Computed values

* CH2OH adsorbed on the Ru(0001) surface with 1.3 preadsorbed EtCp ligands per nm², cell cross-section 1.59 nm^2: r2SCAN+rVV10//rev-vdW-DF2 (remark: the same calculation in rev-vdW-DF2 missed its lab check on clean surfaces; the clean surface's cell may differ in width) E_ads − E_ads(clean surface), positive if weaker 0.06 eV
* cyclo[CCCHCHCH] adsorbed on Ni/Si-terminated NiSi(111) precovered with 13.0 Si per nm², 1.16 nm² cell: optB88-vdW//rev-vdW-DF2 (remark: the same calculation in rev-vdW-DF2 missed its lab check on clean surfaces; an adsorbed state may be short-lived) E_ads − E_ads(clean surface), positive if weaker 0.06 eV
* Al(Me-amd)(CH3) adsorbed on Al-terminated θ-CuAl2(001) precovered with 8.2 N per nm², 1.46 nm² cell, Me-amd: N,N'-dimethylacetamidinate: r2SCAN+rVV10//rev-vdW-DF2 (remark: the same calculation in rev-vdW-DF2 missed its lab check on clean surfaces; the surface itself rearranges; the search may have missed a lower arrangement of the layer; may include a further rebuilding of the surface; it binds differently on the clean surface) E_ads − E_ads(clean surface), positive if weaker -1.28 eV
* RhH(PF3)4 adsorbed on Rh(111) precovered with 5.1 P per nm², 1.57 nm² cell: rev-vdW-DF2 (remark: this method missed its lab check on clean surfaces; it binds differently on the clean surface) E_ads − E_ads(clean surface), positive if weaker 0.68 eV
* MoO2Br2 adsorbed on Mo(110) precovered with 10.7 NH per nm², 1.12 nm² cell: RPBE//rev-vdW-DF2 (remark: the same calculation in rev-vdW-DF2 missed its lab check on clean surfaces; the layer rearranges into a higher form than its reference, and a lower one may exist; it may split as it lands) E_ads − E_ads(clean surface), positive if weaker 2.21 eV
* atomic H adsorbed on Si-terminated CoSi2(111) precovered with 2.0 Co(Cp) per nm², cell cross-section 1.49 nm^2: optB88-vdW//rev-vdW-DF2 (remark: the same calculation in rev-vdW-DF2 missed its lab check on clean surfaces; the clean surface's cell may differ in width) E_ads − E_ads(clean surface), positive if weaker 0.12 eV
* AlH3(N(CH3)3) adsorbed on Al/Ni-terminated NiAl(110) precovered with 1.2 acac per nm², 1.64 nm² cell, acac: acetylacetonate: r2SCAN+rVV10//rev-vdW-DF2 (remark: the same calculation in rev-vdW-DF2 missed its lab check on clean surfaces; the clean surface's cell may differ in width) E_ads − E_ads(clean surface), positive if weaker 0.14 eV
* AlH3(N(CH3)3) adsorbed on Ir(111) precovered with 11.6 Al per nm², cell cross-section 1.03 nm^2: rev-vdW-DF2 (remark: this method missed its lab check on clean surfaces; the surface itself rearranges; an adsorbed state may be short-lived; it may split as it lands; the search may have missed a lower arrangement of the layer) E_ads − E_ads(clean surface), positive if weaker 3.10 eV